DFT results

Q: What does r²SCAN ΔSCF give for Y$_\text{Sn}$–v$_\text{Sn}$ in α-stannous oxide (charge -1, atom: Sn with 3 O at 2.11 to 2.18 Å, 2.2 Å from the defect) (remark: such values missed their lab check, which had only other elements)?
A: The ΔE$_B$(Sn 3d) relative to the perfect crystal is -0.31 eV, the initial-state component of the tin 3d XPS chemical shift, referenced to the defect-free host is -0.16 eV and the final-state relaxation contribution to the Sn 3d BE shift from the perfect-lattice value is -0.15 eV.

Q: What does HSE06 ΔSCF on r²SCAN geometries give for Sb$_\text{Si}$–Sn$_\text{Ge}$ in zinc-blende SiGe (an ordered alloy, charge +1, atom: Sn with 3 Si at 2.53 Å and 1 Sb at 2.75 Å, part of the defect) (remark: such values missed their lab check, which had only other elements; the reference defect: metastable, as the same atoms form a lower defect; one k-point can split like atoms by about 0.3 eV)?
A: The Sn 3d XPS chemical shift vs. Sn on the Ge site (q = 0) is 0.53 eV.

Task: estimate the HSE06 ΔSCF on r²SCAN geometries result for Be$_\text{Ga}$–Sn$_\text{Ga}$ in monoclinic gallium(III) oxide (charge 0, on the Ga site with 4 O at 1.84 to 1.87 Å and the Ga site with 6 O at 1.94 to 2.08 Å, atom: Sn with 6 O at 2.02 to 2.12 Å, part of the defect) (remark: such values missed their lab check, which had only other elements).
Answer: Sn 3d XPS chemical shift vs. Sn on the Ga site (q = +1) -0.43 eV

Task: estimate the HSE06 ΔSCF on r²SCAN geometries result for Sn$_\text{Hf}$–Sn$_\text{Hf}$ in baddeleyite-type hafnia (charge -2, atom: Sn with 6 O at 1.98 to 2.14 Å, part of the defect) (remark: such values missed their lab check, which had only other elements).
Answer: Sn 3d XPS chemical shift vs. Sn on the Hf site (q = 0) -0.60 eV